Calculated properties

Calculations on the wet chemical oxidation of the Ge-Si bond in SiGe (cluster model Ge(GeH3)(SiH3)(OH)-SiH3) by HO2⁻ in water (microsolvated by 3 additional H2O, c(etchant) = 1 mol/L, oxidation in multiple steps) with ωB97M-V/C-PCM//B3LYP-D4 (remark: this method missed its lab check) yield a ΔG(separated reactants → product complex) at 25 °C of -450.5 kJ/mol.

With DFT (r2SCAN), we obtain for a Si vacancy near the interface of SiO2 on 4H-SiC(11-20) (0.7 Å into the 4H-SiC from interface 2, at a site bonded to 3 C + 1 O, Fermi level at the VBM of 4H-SiC, against Si) (remark: one site in one model; the defect moves or rebonds away from this site; probably a metastable form; not checked against measurements) an E^f (q = -1) of 6.34 eV.

Calculations on cleavage of Ir(PF3)2* into Ir(PF3)* and PF3* on IrSi(011) terminated by Si (axis convention b < a < c) with harmonic transition-state theory on rev-vdW-DF2 (remark: this method missed its lab check on barriers) yield a log10 of the rate constant of the forward reaction in s⁻¹ at 200 °C of -0.6, a log10 of the rate constant of the forward reaction in s⁻¹ at 300 °C of 1.7, a log10 of the rate constant of the forward reaction in s⁻¹ at 400 °C of 3.3 and a log10 of the reverse rate constant in s⁻¹ at 300 °C, per site at unit coverages of 6.1.

With B2GP-PLYP-D3(BJ)//ωB97X-D3(BJ), we obtain for the gas-phase dissociative ionization e⁻ + ZnH(OSiMe3) → ZnH⁺ + OSiMe3 + 2 e⁻ (remark: not checked against measurements) a thermochemical threshold at 0 K of 12.56 eV.

Calculations on the gas-phase protolysis Al(CH3CH(CH3)O)(CH3)2 + HCOOH → Al(CH3CH(CH3)O)(HCOO)(CH3) + CH4 with PBE0-D3(BJ)//ωB97X-D3(BJ) (remark: the same calculation in ωB97M-V missed its lab check on activation energies) yield an activation enthalpy at 298 K relative to the separated reactants on the singlet surface of -74.4 kJ/mol.

With DFT (r2SCAN), we obtain for orthorhombic ZrSi2 (zirconium disilicide) in Cmcm (remark: not checked against measurements) an e-ph coupling constant of 0.225, a transport electron-phonon coupling constant λtr along a of 0.225, a λtr along the b axis of 0.227, a transport electron-phonon coupling strength λtr for current along c of 0.221 and an ω_log of 27.7 meV.

With r2SCAN on HSE06 geometries, we obtain for an Al–vacancy defect pair (Al_Si–v_Si) in Si (elemental silicon) (charge -2, spin 1/2, about C2h symmetry, nucleus: Si with 3 Si at 2.35 to 2.41 Å and 1 Al at 2.74 Å, with the most spin, mean of 4 alike) a Voronoi spin population of the atom of 0.133 electrons.

With r2SCAN ΔSCF, we obtain for zinc replacing boron in c-BN (charge -1, atom: N with 3 B at 1.50 Å and 1 Zn at 1.82 Å, 1.8 Å from the defect) (remark: such values missed their lab check) a ΔEB(N 1s) relative to the perfect crystal of -1.72 eV, an initial-state N 1s binding-energy shift with respect to the pristine crystal of -1.79 eV and a final-state contribution to the N 1s core-level shift relative to the perfect crystal of 0.07 eV.